First-principles data

| Crystal | Case | Functional | Remark | ΔE$_{seg}$ from the slab center, negative if favorable [eV per Zn] |
|---|---|---|---|---|
| isolated slab with 6 metal-atom layers built from bulk ferroelectric Pca21 ZrO$_2$ in the (100) orientation | polar axis ∥ c, uncapped, 1×2 cell, Zr-site Zn doping in the surface cation plane, 1 Zn and 1 O vacancy per 51 Å² | PBEsol on r²SCAN+rVV10 geometries | the same calculation in r2SCAN+rVV10 missed its lab check; the doped film is only metastable with the dopants in the middle; includes a rearrangement of a face with the dopants in the middle | -1.611 |
| cubic MgO (100) slab model (rock salt, Fm-3m, 7 cation layers, no substrate) | p(3×3), clean surfaces, 1 Zn on Mg sites per 79 Å², dopants in the top cation layer | PBEsol on r²SCAN+rVV10 geometries | the same calculation in r2SCAN+rVV10 missed its lab check | -0.171 |